At the DFT-HSE06 level, vacant O site near the boundary between non-crystalline La2O3 and non-crystalline SiO2 (a-SiO2 side, 4.4 Å from interface 1, site with 2 Si nearest neighbors) (remark: one site in one model; includes a wider rearrangement of the stack; not converged with the cell's size; an unsure charge correction; this method missed its lab check) shows a Fermi level above the amorphous SiO2 VBM at which charge states +1 and 0 have equal formation energy of 4.47 eV and a thermodynamic transition level (+1/0), energy below the conduction band minimum of amorphous SiO2 of 3.00 eV.
At the DFT-r2SCAN level, burnt lime (CaO) (Fm-3m) ((111)[11-2] shear loading, all other σij = 0) (remark: on a k-mesh that may miss the band edges; past the first instability in r2SCAN) shows a theoretical band gap at 21% shear strain of 3.60 eV, a theoretical band gap at 24.5% shear strain of 3.51 eV, a theoretical band gap at 28% shear strain of 3.43 eV, a theoretical band gap at 31.5% shear strain of 3.35 eV, a theoretical band gap at 35% shear strain of 3.08 eV and a theoretical band gap at 38.5% shear strain of 2.82 eV.
According to ωB97X-D3(BJ), SiHI2CH3 + HI → SiHI3 + CH4 (gas-phase protonolysis) has a d(H–C) of the new bond in the second product of 1.10 Å and a BO_Mayer(H–C) of the new bond in product 2 of 1.00.
According to r2SCAN+rVV10, the etch step (*O)3Si(OH) + HF(g) + H2O(g) → (*O)2SiF(OH) + *OH + H2O(g) (HF breaking the Si-O back bond, with H2O as the proton's relay) on trimethylsilylated amorphous SiO2 (2.1 OSi(CH3)3 nm⁻², 2.1 OH nm⁻²) (initial d(Si-O) = 1.60, 1.61, 1.62, 1.65 Å at the reacting Si, 1.61 Å bond broken, cell area 1.45 nm²) (remark: one patch of a glass that a learned potential made; one site of one small amorphous model) has a position of the slab's highest filled level prior to reaction, with the vacuum level set to zero of -7.00 eV, a slab LUMO energy vs. vacuum before the reaction step of -1.40 eV, a highest occupied energy level of the slab relative to vacuum after the reaction step and removal of any gaseous product of -6.95 eV and a slab LUMO energy vs. vacuum after reaction, with any gas-phase product removed of -1.34 eV.
According to r2SCAN+rVV10, the reaction SiH3(NiPr2) → SiH3* + NiPr2* (dissociative adsorption) on bare wurtzite ZnO(10-10) (1.34 nm² cell) (remark: other bonds change too) has a zero-point-energy correction to Ea (intermediate as reference) of -0.04 eV and a change in the transition-state energy on including ZPE, versus separated reactants of -0.02 eV.
According to one-shot HSE06 on r2SCAN+rVV10 orbitals and geometries, an unsupported 6-cation-layer slab model of the rutile (P42/mnm) TiO2 (110) surface (Be-doped on Ti sites in a 2×1 cell, 1 Be and 1 O vacancy per 38 Å² cell, bare, dopants in the outermost cation layer) (remark: not checked against measurements) has a solution energy (taking up wurtzite BeO and giving off rutile TiO2) of 1.221 eV per Be.
At the DFT-r2SCAN level, an In atom (bonded to 4 O and 1 H; to 5 O without the defect; 2.04 Å from the defect) at an O vacancy holding two H (charge 0; as two H on metals; the missing O was bonded to 3 In; nearest metals In at 2.2 Å, In at 2.3 Å, In at 2.4 Å, In at 3.2 Å and In at 3.2 Å) in amorphous In2O3 (remark: not checked against measurements; a learned potential made the glass; with the core hole its sign may differ) shows an initial-state In 1s core-level binding energy shift relative to the In average in the defect-free film of 0.20 eV and a change in the atom's initial-state In 1s binding energy on introducing the defect of -0.14 eV.
According to HSE06 on r2SCAN geometries, CdSe:In (wurtzite, P6₃mc) with In replacing 2.78% of the Cd atoms (4.9×10²⁰ cm⁻³) (regular array of uncharged dopant atoms, r2SCAN+rVV10-optimized cell of the undoped host, spin-orbit effects omitted) (remark: not checked against measurements) has a band velocity at EF normalised to the undoped value after correction for band folding by the dopant array of 0.96, a fraction of spectral weight remaining in the unfolded band at the Fermi surface (FS) of 83 %, a fraction of the band's weight on indium at the Fermi surface of 12 % and a percentage contribution of the replaced atom to the undoped band at the Fermi level of 1.3 %.
At the DFT-r2SCAN level, an O atom (bonded to 4 In; 2.95 Å from the defect) at an O vacancy holding one H (charge +1; as H on metal; the missing O was bonded to 3 In and 1 Zn; nearest metals In at 2.1 Å, In at 2.2 Å, In at 2.6 Å, Zn at 3.3 Å and In at 3.4 Å) in amorphous indium-zinc oxide (5:1 In:Zn) (remark: not checked against measurements; a learned potential made the glass; without the cell's charged background, about 0.2 eV higher per unit of positive charge; with the core hole its sign may differ) shows an initial-state O 1s core-level binding energy shift relative to the O average in the defect-free film of 0.51 eV and a change in the atom's initial-state O 1s binding energy on introducing the defect of 0.04 eV.
According to DFT-r2SCAN, B substituting for Si at the coincidence interface of tetragonal WSi2(110) with N-terminated TiN(111) (area per solute 0.71 nm², supercell with 4:9 surface cells, rotation angle 0.2°, in-plane strains in TiN of 1.2% and 0.4%) (remark: not checked against measurements; an idealized interface, with no sites tried inside the TiN; the fracture surfaces are metastable) has an E_seg^surf for solute left on TiN after separation (reference: substitutional site in bulk WSi2, negative if bound) of -1.87 eV.
According to HSEsol, the H_{i}–Mg_{Al} complex in rhombohedral lanthanum aluminium oxide (global-minimum configuration found for each charge state) (remark: rough, as the host's stress is far from linear; not checked against measurements) has a relaxation volume (charge state +1, electron reservoir at the VBM) of 10.5 Å³ and a charge-state +1 relaxation volume, Fermi level pinned to the conduction band edge of 8.7 Å³.
At the r2SCAN with half a core hole level, an O atom (neighbours Zn at 2.07 Å (which has 4 O), In at 2.12 Å (6 O), In at 2.15 Å (6 O), In at 2.17 Å (5 O)) in amorphous phase of InGaZnO4 (270 K/ps quench) (defect-free, melt-quenched sample 5, broadened by 1 eV, energy scale aligned to the experimental peak of ZnO) (remark: not checked against measurements; a learned potential made the glass) shows a maximum cross-section σ_max of the 1st of 3 O K-edge absorption peaks of 1.12 Mb, a maximum cross-section σ_max of O K-edge absorption peak 2 of 3 of 0.91 Mb and an oxygen K-edge X-ray absorption cross section at peak 3 of 3 of 1.01 Mb.
At the DFT-r2SCAN level, an O atom (bonded to 1 In and 3 Zn; 2.98 Å from the defect) at an O vacancy (charge 0; the missing O was bonded to 2 In and 2 Zn; nearest metals Zn at 1.8 Å, In at 2.2 Å, In at 2.2 Å, Zn at 2.4 Å and Zn at 3.1 Å) in amorphous indium-zinc oxide (1:3 In:Zn) (remark: not checked against measurements; a learned potential made the glass; it may ionize in a larger cell; with the core hole its sign may differ) shows an initial-state O 1s core-level binding energy shift relative to the O average in the defect-free film of 0.26 eV and a change in the atom's initial-state O 1s binding energy on introducing the defect of -0.02 eV.
According to r2SCAN+rVV10, the band of the bend of CH bonded to two C and Ru (mixed with the C-C stretch of CH bonded to two C and Ru; the 4th highest in wavenumber of 6 such; 2 modes per cell) at the reacting site after the step RuCp2 → Ru(C5H5)* + C5H5* on bare W(110) (1.1 nm² cell) (remark: such values missed their lab check in r2SCAN+rVV10; the product may have lower forms) has an intensity-weighted harmonic frequency ΣI_iω_i/ΣI_i of 1020 1/cm and an ω_harm (D in place of H) of 779 1/cm.
At the HSE06 on r2SCAN geometries level, an O atom (neighbours Zn at 1.97 Å (which has 4 O), Zn at 2.01 Å (4 O), Zn at 2.02 Å (3 O), Zn at 2.06 Å (5 O); 2.65 Å from the defect) at an O vacancy holding one H (charge -1; as H on metal; the missing O was bonded to 1 In and 3 Zn; nearest metals Zn at 1.8 Å, Zn at 2.0 Å, Zn at 2.2 Å, In at 2.7 Å and Zn at 3.0 Å) in amorphous indium-zinc oxide (1:5 In:Zn) (remark: such values missed their lab check; a learned potential made the glass; it may ionize in a larger cell; metals trap two of the electrons, and in HSE06 such forms are almost never as stable as charge +1; includes a lasting rearrangement of the glass) shows a NQCC C_Q for ¹⁷O of -2.13 MHz and an electric field gradient asymmetry parameter of 0.86.
At the rev-vdW-DF2 level, an ordered monolayer of the thiol C6H6S (R-SH → RS* + ½ H2, R = phenyl) on adsorbate-free RuAl(110) (remark: not checked against measurements; r2SCAN+rVV10's magnetism here may be an artefact; a small difference, which magnifies errors; at one density or more, a ring has leant over, and binds through its carbons) shows a reaction energy per additional molecule as coverage goes from 3.19 to 3.99 nm⁻² (negative if favourable) of -1.4 eV.